First-principles data

When ordered RbCaP0.5As0.5 (space group P4mm, No. 99) is calculated with HSE06 hybrid DFT, the volume per atom is 34.2 Å³/atom.
We ran PET-MAD-S 1.6 (machine-learned potential) on ordered Sn2.5Ge0.5C2 (space group I-4m2, No. 119) and found that its VRH shear modulus G is 53.16 GPa, its Young's modulus (Voigt–Reuss–Hill average) is 137.3 GPa, its elastic modulus C11 is 193.6 GPa, its elastic modulus C12 is 47.89 GPa, its elastic modulus C13 is 84.61 GPa and its elastic modulus C33 is 163.5 GPa.
When Nb2AlC (space group R3m) is calculated with DFT (PBEsol), the basal-plane ρλ is 9.407 10⁻¹⁶ Ω m² and the bulk resistivity × MFP, c direction is 42.63 10⁻¹⁶ Ω m².
When CuAu-I Ga0.5Al0.5As (at 4 GPa) is calculated with r2SCAN meta-GGA (remark: without LO-TO splitting), the highest optical phonon frequency at Γ is 395 1/cm.
We ran r2SCAN meta-GGA on KLiTe (space group Pnma, No. 62) and found that its density is 3.298 g cm⁻³, its average distance from each atom to its closest neighbor is 3.072 Å, its a-axis length is 8.402 Å, its unit-cell parameter b is 4.940 Å, its unit cell dimension c is 8.425 Å and its average distance from the K site to its 16 nearest neighbors is 3.763 Å.
When BaMgGaSn2 (space group I-4m2, No. 119) is calculated with DFT-LDA, the DOS near EF (about ±0.2 eV) is 0.447 states/eV per atom.
We ran PET-MAD-S 1.6 (machine-learned potential) on Y2ZnSi2 (space group Immm, No. 71) and found that its E_form is -0.73 eV/atom.
When ordered Mg0.5Hg0.5S (space group Cm, No. 8) is calculated with DFT-LDA, the mh* (harmonic average over directions) is 0.329 m_e.
When Mg2Si (space group Fm-3m) (-1% biaxial strain in the (111) plane) is calculated with DFT (PBEsol) (remark: doubtful: the gap is so narrow that the bands may be crossed or inverted), the calculated band gap is 0.06 eV. In the lab, unstrained Mg2Si (antifluorite, Fm-3m) shows a band gap of 0.77 eV (0 K).
When ordered Ba0.5Ca0.5N6 (space group Pm, No. 6) is calculated with PET-OMat-S (machine-learned potential), the Debye temperature ΘD from the average sound velocity is 279.6 K.
When ordered HgTe0.25Se0.75 (space group Pm, No. 6) is calculated with HSE06+D3(BJ), the me* is 0.14 m_e.
We ran DFT-LDA on Ga2SiS (space group I-42d, No. 122) (+2% uniaxial deformation along [100], cell otherwise fixed) and found that its calculated minimum direct band gap is 1.276 eV.